First-principles data

At the rSCAN level, the (100) surface of Pb5Se3Te2 (C2/m) (12.7 Å film) shows an EA of 3.9 eV.
At the PET-OMAD-S (machine-learned potential) level, GeSi2Sn3 (No. 119) shows a transverse sound velocity v_t of the polycrystalline aggregate of 2.267 km/s and a Debye temperature derived from elastic moduli of 250.7 K.
According to PBE+D3(BJ), a 2D sheet of Mo2S6W (No. 8) (1 ML) has a mean NN distance of 2.405 Å, a vertical height h between the lowest and highest atoms of 3.141 Å and a lattice constant a of 5.465 Å.
According to PBEsol, the (0001) surface of Rh3Si2 (P-3m1) (5.0 Å film) has a mean NN distance of 2.383 Å, a slab thickness between the outermost nuclei of 3.073 Å and a minimum atomic pair distance r_min of 2.360 Å.
According to PBEsol, a (010)-oriented surface of Mg5O6Zn (No. 65) (19.0 Å thin film) has a mean NN distance of 2.100 Å, a slab thickness between the outermost nuclei of 17.04 Å and a minimum atomic pair distance r_min of 2.084 Å.
According to PET-OMat-S (machine-learned potential), Mn substituting for Co in Mo3CoB3 (Cmcm) (1 in 6) has a ΔE_sub of 0.2 eV.
At the r²SCAN level, a (100)-oriented surface of Ge2LaNi2 (No. 139) (4.2 Å thin film) shows a WF of 3.9 eV.
At the HSE06 level, ordered PbZr0.5Ti0.5O3 (No. 8) shows a computed largest E_g near the Fermi energy of 3.857 eV and a computed energy gap between occupied and unoccupied states of 3.857 eV.
According to PBE+D3, ordered Cd0.6Zn0.4Se0.8Te0.2 (No. 8) (remark: doubtful: it includes the strain energy of another functional's geometry) has a formation energy of -0.5 eV/atom.
According to LDA, ordered Sc0.8Al0.1Ga0.1N (No. 2) (remark: doubtful: it includes the strain energy of another functional's geometry) has a formation energy of -2.1 eV/atom.
According to PBEsol, a (010)-oriented surface of Hg6SeTe5 (No. 8) (20.5 Å thin film) has a mean NN distance of 2.739 Å, a slab thickness between the outermost nuclei of 18.74 Å and a minimum atomic pair distance r_min of 2.612 Å.
At the EAM (force field) level, the (110) surface of TaTi (Pm-3m) (6.9 Å film) shows a surface energy γ of 1.7 J/m^2.
According to PET-OMat-S+D3(BJ) (machine-learned potential), InGaSe2 (P-3m1) has a stiffness matrix element C44 of 8.63 GPa.
According to PW91, GeSi5W3 (No. 42) (remark: doubtful: it includes the strain energy of another functional's geometry) has a formation energy of -0.2 eV/atom.
At the r2SCAN+rVV10 level, a (101)-oriented surface of NiRuSi4 (No. 123) (15.9 Å thin film) shows a WF of 5.2 eV.
According to PBE+D3(BJ), a 2D sheet of γ-GaSe (1 ML) has a cleaving energy of 0.3 J/m^2.
According to WC, 2H-AlP (remark: doubtful: it includes the strain energy of another functional's geometry) has a formation energy of -0.6 eV/atom. Measurements on AlP (F-43m) find a formation enthalpy of -0.8628 eV/atom (single crystal, 298 K).
At the LDA level, CsF4V (No. 189) shows a net spin moment of 0.3 μB per atom.
At the r²SCAN level, Ga substituting for In in InF3 (R-3c) (1 in 8) shows a ΔE_sub of -0.2 eV.
At the PBE+D3(BJ) level, a (010)-oriented surface of Be3O4Zn (No. 38) (17.0 Å thin film) shows an EA of 4.0 eV.
According to LDA, a (100)-oriented surface of CSi5 (No. 119) (3.6 Å slab, dangling bonds saturated with H) has a VBM depth below vacuum of 4.4 eV.
At the PET-OMat-S (machine-learned potential) level, Ag3CuIn3Sn (No. 25) shows a formation energy of 0.0 eV/atom.
At the PBE level, Nb substituting for W in 2H-WSe2 (P63/mmc) (1 in 8) (remark: doubtful: it includes the strain energy of another functional's geometry) shows a ΔE_sub of -0.8 eV.
At the MACE-MPA-0+D3(BJ) (machine-learned potential) level, a (11-20)-oriented surface of ordered Mg0.5Zn0.5O (No. 156) (4.9 Å thin film) shows a surface energy γ of 1.5 J/m^2.
At the PBE level, Si_Ge⁰ in ordered Si0.5Ge0.25Sn0.25 (No. 156) (36 atoms/cell) shows an average displacement of first-nearest-neighbor atoms away from the defect site of -0.045 Å and a maximum host-atom displacement of 0.046 Å.
According to WC, a 2D sheet of CdMoO6Te (No. 113) (2-layer-thick film) has a VBM depth below vacuum of 7.9 eV.
According to PBE, LiO2Ti (No. 141) has a N(E) within ~0.4 eV of E_F of 0.321 states/eV per atom.
At the rev-vdW-DF2 level, a sheet of FeGa2S4 (P-3m1) (2 layers) shows a net spin moment of 0.5 μB per atom.
At the HSE06@PBE level, AsSe3Tl3 (No. 160) shows a computed minimum direct band gap of 0.718 eV. As measured, AsSe3Tl3 (R3m) has a band gap of 1.3 eV.
At the HSE06@PBE level, the (100) surface of alpha-cristobalite-like CO2 (P41212) (4.1 Å film) shows an EA of 2.5 eV.
According to PBEsol, AgBiOTe (No. 129) has a lowest zone-center optical phonon frequency (negative if imaginary) of 41.98 1/cm.
At the PBEsol level, a (100)-oriented surface of N6Ti5Zr (No. 12) (19.2 Å thin film) shows a surface energy γ of 1.8 J/m^2.